1. cubic AlOs (space group Pm$\bar{3}$m), La dopant on an Os site: r²SCAN (remark: not checked against measurements) solution energy (against bulk La and bulk Os) 3.14 eV
2. cubic ordered Mg$_{0.125}$Zn$_{0.875}$Se (space group F$\bar{4}$3m), Sc dopant on a Zn site, at the 4b lattice site of an ordered alloy, with 4 selenium neighbours averaging 2.47 Å from the site, grown to favour this defect most, with scandium at a chemical potential of -2.4 eV and zinc at 0 eV, taking the pure elements as zero: r²SCAN with HSE06 band edges (remark: not checked against measurements) formation energy with Fermi level at valence band top (charge +1) -0.69 eV, formation energy with Fermi level at valence band top (charge -1) 4.79 eV, formation energy with Fermi level in mid gap 0.56 eV
3. monoclinic HfO$_{2}$ (space group P2$_{1}$/c), Sn dopant on a Hf site complexed with an Y dopant on a Hf site, minimum-energy configuration at every charge state: DD-r²SCAN (remark: not checked against measurements) transition level above valence band (0/-1) 1.09 eV, pressure coefficient of the transition level's height above the valence band (0/-1) -4 meV/GPa, pressure coefficient of the transition level's depth below the conduction band (0/-1) 12 meV/GPa
4. Re (space group P63/mmc), free-standing 0.22 nm thick (0001) film, 1 atomic layer: r²SCAN (remark: the relaxation wasn't fully converged; magnetic here, unlike the bulk, perhaps spuriously) largest atomic magnetic moment 0.91 μB, net sum of the atomic magnetic moments (per 1-atom cell) 0.91 μB
5. reaction CuI* → Cu* + I* on Al-terminated θ-CuAl$_{2}$(001) precovered with 15.7 Al per nm², lateral cell area: 1.46 nm²: harmonic transition-state theory on rev-vdW-DF2 (remark: this method missed its lab check on clean surfaces' barriers; the surface itself rearranges; an adsorbed state may be short-lived) log10 of the backward rate constant in s⁻¹ (300 °C, per site at unit coverages) 10.5
6. In-Zn-O in the amorphous phase (In:Zn at. ratio 1:5), O atom (bonded to 1 In and 3 Zn at 1.95 to 2.18 Å), no defects, quench #4: HSE06 on r²SCAN geometries (remark: such values missed their lab check; a learned potential made the glass) quadrupole coupling C_Q of ¹⁷O 0.46 MHz
7. Cl interstitial in amorphous In-Ga-O (In:Ga = 1:2), charge -1, as a chloride ion, with Cl bonded to Ga at 2.62 Å, In at 2.81 Å, In at 2.83 Å: r²SCAN (remark: a learned potential made the glass) highest harmonic wavenumber of the defect's atoms, with the host held 228 cm-1, Bader charge of that Cl -0.72 e
8. aqueous conversion of [Au(C2H6NO)(H2O)2]²⁺ (square planar, singlet, ligand bound by 1 alcohol O and 1 amine N) to [Au(C2H7NO)(OH)(H2O)]²⁺ (square planar, singlet, ligand bound by 1 alcohol OH and 1 amine N, protonated at coordinated alcohol O), balanced by liquid water; ligand, in any protonation state: ethanolamine: LC-ωPBE-D3(BJ)/SMD//B3LYP-D4 with no outer waters (remark: not checked against measurements) standard Gibbs energy change at 25 °C 4.3 kJ/mol